tmm adsorbed on Al/Cu-terminated η2-CuAl(001) (axes b < c < a), tmm: trimethylenemethane
functional: r2SCAN+rVV10//rev-vdW-DF2
remark: the same calculation in rev-vdW-DF2 missed its lab check
ΔE$_{f}$ [CH$_{4}$(g)/H$_{2}$(g) reference]: 2.68 eV

Sb on Si's site near the interface of SiO2 on Si(001) (model 3), 1.2 Å into the amorphous SiO2 from interface 2, at a site bonded to 4 O, Fermi level at the VBM of Si, against rhombohedral Sb and Si
functional: HSE06
remark: one site in one model; includes a wider rearrangement of the stack; not checked against measurements
E^f (q = -1): 6.16 eV

NH adsorbed on the Ir (100) facet
functional: rev-vdW-DF2
remark: this method missed its lab check
ΔE$_{f}$ [NH$_{3}$(g)/H$_{2}$(g) reference]: -0.28 eV

interstitial O near the interface of Hf$_{0.5}$Zr$_{0.5}$O$_{2}$/SiO$_{2}$ on Si(001), 0.6 Å into the Si from interface 1, the upper (001) face of Si against SiO2, bonded to 2 Si at charge 0, bonded to 2 Si at charge -2, Fermi level at the VBM of Si, against O2 molecules
functional: HSE06
remark: one site in one model; the defect moves or rebonds away from this site; not converged with the cell's size; not checked against measurements
E^f (q = 0): -4.43 eV

interstitial H near the interface of ZrO$_{2}$/SiO$_{2}$ on Si(001), 4.9 Å into the amorphous ZrO2 from interface 2, the first interface of SiO2 with ZrO2, bonded to 1 O at charge +1, bonded to 3 Zr at charge -1, Fermi level at the VBM of Si, against H2 molecules
functional: HISS
remark: one site in one model; not checked against measurements
E^f (q = +1): 0.02 eV
E^f (q = -1): 0.91 eV

CH$_{2}$OH(ads) on CH$_{2}$CHCHCH$_{2}$-precovered Mo(110) with a CH$_{2}$CHCHCH$_{2}$ areal density of 1.8 × 10^14 cm⁻², 1.12 nm² surface supercell
functional: optB88-vdW//rev-vdW-DF2
remark: the same calculation in rev-vdW-DF2 missed its lab check on clean surfaces; the layer has a lower arrangement that the search missed
formation energy E$_{f}$ with respect to gaseous CH$_{4}$, H$_{2}$O and H$_{2}$: 0.53 eV
shift in adsorption energy vs. the clean surface (positive if weaker): 0.05 eV

CH$_{3}$CH$_{2}$O on Rh(111) in the presence of preadsorbed acac (1.9 ligands/nm²), 1.57 nm² cell, acac: acetylacetonate
functional: RPBE//rev-vdW-DF2
remark: the same calculation in rev-vdW-DF2 missed its lab check on clean surfaces
formation energy E$_{f}$ with respect to gaseous CH$_{4}$, H$_{2}$O and H$_{2}$: 2.79 eV

interstitial oxygen in amorphous indium zinc oxide (In:Zn = 1:3), at a site where it rests at charge 0 as a peroxide ion, with O bonded to Zn at 2.01 Å, Zn at 2.09 Å, In at 2.21 Å, and O bonded to Zn at 1.97 Å, In at 2.15 Å, Fermi level at the conduction band minimum, against ½O2
functional: HISS
remark: a learned potential made the glass; not checked against measurements, and a related check on crystals missed; a single hole may be bound too weakly; one site in one model
defect formation energy E^f[X^q] for q = -1: 0.44 eV

Cl_i defect in amorphous In-Ga-Zn oxide, cation ratio In:Ga:Zn = 2:3:1, where at charge -1 it settles as chloride, Cl forming a 2.40 Å bond to Zn and a 2.50 Å bond to In, Fermi level at the bottom of the conduction band, ½Cl$_{2}$ as the reference state
functional: HSE06 (relaxed in HSE06)
remark: a learned potential made the glass; not checked against measurements; one site in one model; includes a lasting rearrangement of the glass
defect formation energy E^f[X^q] for q = -1: -1.96 eV

a Ga vacancy near the interface of HfO2 on GaAs(110), 5.0 Å into the GaAs from interface 2, the lower (110) face of GaAs against HfO2, at a site bonded to 4 As, Fermi level at the VBM of GaAs, against α-Ga
functional: r2SCAN
remark: one site in one model; the defect moves or rebonds away from this site; not checked against measurements
E^f (q = +3): 3.97 eV
E^f (q = +2): 3.93 eV
E^f (q = +1): 3.36 eV
E^f (q = 0): 3.87 eV

near-interface Ga vacancy, SiO$_{2}$ on the polar faces of Al$_{0.25}$Ga$_{0.75}$N, 3.9 Å into the Al0.25Ga0.75N from interface 2, the N face, (000-1), of Al0.25Ga0.75N against SiO2, at a site bonded to 4 N, Fermi level at the VBM of Al0.25Ga0.75N, against α-Ga
functional: HISS
remark: one site in one model; not converged with the cell's size; an unsure charge correction; a hybrid's energy for a metal is a doubtful reference; not checked against measurements
E^f (q = -2): 11.79 eV
E^f (q = -3): 14.47 eV